At the r2SCAN meta-GGA level, Ta2Nb2AsP3 (space group C2, monoclinic) (-2% uniaxial strain along [100]) shows a distance from phosphorus to the furthest atom in its first coordination sphere of 2.575 Å and an average Poisson strain of 0.487 %.
According to DFT (PBE), Ga8P7Sb (space group Cm, monoclinic) (+3% uniaxial strain along [010]) has a distance from phosphorus to the furthest atom in its first coordination sphere of 2.451 Å and an average Poisson strain of -0.609 %.
According to DFT (PBEsol), In4Ga2P3As3 (space group Cm, monoclinic) (-1.5% uniaxial strain along [001]) has a distance from phosphorus to the furthest atom in its first coordination sphere of 2.548 Å and an average Poisson strain of 0.396 %.
According to DFT (PBE), InGa7PAs7 (space group Cm, monoclinic) (+1% biaxial strain in the (001) plane) has a distance from phosphorus to the furthest atom in its first coordination sphere of 2.467 Å and a strain component in the direction normal to (001) of -0.601 %.
At the DFT (PBE) level, Al6AsP2Sb3 (space group Cm) (-0.8% uniaxial strain along [001]) shows a distance from phosphorus to the furthest atom in its first coordination sphere of 2.482 Å and an average Poisson strain of 0.197 %.
At the DFT (PBE) level, MoP2 (space group C2/m, monoclinic) (+3% biaxial strain in the (001) plane) shows a distance from phosphorus to the furthest atom in its first coordination sphere of 2.808 Å and a strain component in the direction normal to (001) of -1.885 %.
According to DFT (PBE), In4PAs3 (space group Pmm2, orthorhombic) (+2.4% biaxial strain in the (001) plane) has a distance from phosphorus to the furthest atom in its first coordination sphere of 2.633 Å and a strain component in the direction normal to (001) of -2.669 %.
According to r2SCAN meta-GGA, In4PO4I (space group C2/m) (+1% uniaxial strain along [100]) has a distance from phosphorus to the furthest atom in its first coordination sphere of 2.646 Å and an average Poisson strain of -0.322 %.
According to r2SCAN meta-GGA, Zn3PAs (space group Cmme, orthorhombic) (at 8 GPa) has a distance from phosphorus to the furthest atom in its first coordination sphere of 2.387 Å and a relative volume change of -8.392 %.
At the DFT (PBE) level, Nb2AsP (space group Pc, monoclinic) (+0.5% uniaxial strain along [010]) shows a distance from phosphorus to the furthest atom in its first coordination sphere of 2.617 Å and an average Poisson strain of -0.126 %.
At the DFT (PBEsol) level, Al4PAs3 (space group Pmm2, orthorhombic) shows a distance from phosphorus to the furthest atom in its first coordination sphere of 2.397 Å.
According to DFT (PBE), FeZnPBr (space group Pm, monoclinic) (-0.8% biaxial strain in the (100) plane) has a distance from phosphorus to the furthest atom in its first coordination sphere of 2.513 Å and a strain component in the direction normal to (100) of 0.688 %.
According to DFT (PBE), Al6N5P (space group Cm, monoclinic) (-1% biaxial strain in the (001) plane) has a distance from phosphorus to the furthest atom in its first coordination sphere of 2.244 Å and a strain component in the direction normal to (001) of 0.744 %.
According to DFT (PBE), Nb3AsP2 (space group Cm, monoclinic) (+1.5% biaxial strain in the (001) plane) has a distance from phosphorus to the furthest atom in its first coordination sphere of 2.595 Å and a strain component in the direction normal to (001) of -1.191 %.
At the DFT (PBE) level, In7P6As (space group Imm2) (-1% uniaxial strain along [001]) shows a distance from phosphorus to the furthest atom in its first coordination sphere of 2.584 Å and an average Poisson strain of 0.349 %.
According to DFT (PBE), Sc5N4P (space group C2/m) (-1.5% uniaxial strain along [010]) has a distance from phosphorus to the furthest atom in its first coordination sphere of 2.576 Å and an average Poisson strain of 0.457 %.
According to DFT (PBEsol), InGa5P3As3 (space group Cm, monoclinic) (-1.5% biaxial strain in the (001) plane) has a distance from phosphorus to the furthest atom in its first coordination sphere of 2.510 Å and a strain component in the direction normal to (001) of 1.120 %.
According to r2SCAN meta-GGA, B6N5P (space group Cm, monoclinic) (+1% biaxial strain in the (010) plane) has a distance from phosphorus to the furthest atom in its first coordination sphere of 1.862 Å and a strain component in the direction normal to (010) of -0.236 %.
At the r2SCAN meta-GGA level, InAlPAs (space group Pm, monoclinic) (+3% uniaxial strain along [010]) shows a distance from phosphorus to the furthest atom in its first coordination sphere of 2.577 Å and an average Poisson strain of -0.793 %.
At the DFT (PBE) level, MnPO4 (space group Cmcm, orthorhombic) shows a distance from phosphorus to the furthest atom in its first coordination sphere of 1.569 Å.
At the DFT (PBE) level, CoWP (space group Pnma) shows a distance from phosphorus to the furthest atom in its first coordination sphere of 2.622 Å.
At the DFT (PBEsol) level, TaWMo4P6 (space group Pmm2, orthorhombic) shows a distance from phosphorus to the furthest atom in its first coordination sphere of 2.490 Å.
At the DFT (PBEsol) level, In2GaAlAs3P (space group Cm, monoclinic) (-1.2% biaxial strain in the (001) plane) shows a distance from phosphorus to the furthest atom in its first coordination sphere of 2.538 Å and a strain component in the direction normal to (001) of 1.039 %.
At the DFT (PBEsol) level, Cs4PF (space group Pmn21) (+1.5% biaxial strain in the (001) plane) shows a distance from phosphorus to the furthest atom in its first coordination sphere of 3.707 Å and a strain component in the direction normal to (001) of -0.973 %.
At the DFT (PBEsol) level, Rb2AgPO4 (space group P2_1/m, monoclinic) (at 3 GPa) shows a distance from phosphorus to the furthest atom in its first coordination sphere of 1.565 Å and a relative volume change of -5.482 %.
According to DFT (PBE), LiPSe2 (space group Cc, monoclinic) (+0.8% biaxial strain in the (100) plane) has a distance from phosphorus to the furthest atom in its first coordination sphere of 2.374 Å and a strain component in the direction normal to (100) of -0.242 %.
According to DFT (PBEsol), NbPS (space group Immm) (+1.5% uniaxial strain along [100]) has a distance from phosphorus to the furthest atom in its first coordination sphere of 2.575 Å and an average Poisson strain of -0.370 %.
At the DFT (PBEsol) level, In3GaP4 (space group Pmmm, orthorhombic) (at 4.5 GPa) shows a distance from phosphorus to the furthest atom in its first coordination sphere of 2.643 Å and a relative volume change of -6.716 %.
At the DFT (PBE) level, TaNbAsP (space group Imm2) (at 5 GPa) shows a distance from phosphorus to the furthest atom in its first coordination sphere of 2.550 Å and a relative volume change of -2.600 %.
According to DFT (PBEsol), Nb4AsP3 (space group C2) (+1.5% biaxial strain in the (010) plane) has a distance from phosphorus to the furthest atom in its first coordination sphere of 2.578 Å and a strain component in the direction normal to (010) of -1.334 %.
At the PBE+D3(BJ) level, HfSnP2I2 (space group Pm) (-2% biaxial strain in the (100) plane) shows a distance from phosphorus to the furthest atom in its first coordination sphere of 2.622 Å and a strain component in the direction normal to (100) of 1.675 %.
According to DFT (PBEsol), BaFe2P2I2 (space group Immm, orthorhombic) has a distance from phosphorus to the furthest atom in its first coordination sphere of 2.091 Å.